Simulation summary

* ordered CuIn$_{0.5}$Al$_{0.5}$Se$_2$ (I$\bar{4}$, tetragonal), +1.5% (001) biaxial strain, out-of-plane dimension fixed: HSE06 calculated lowest direct band-gap energy E$_{dir}$ 1.404 eV, strain energy per atom 4.205 meV atom⁻¹, mean in-plane stress (negative in compression) 1.841 GPa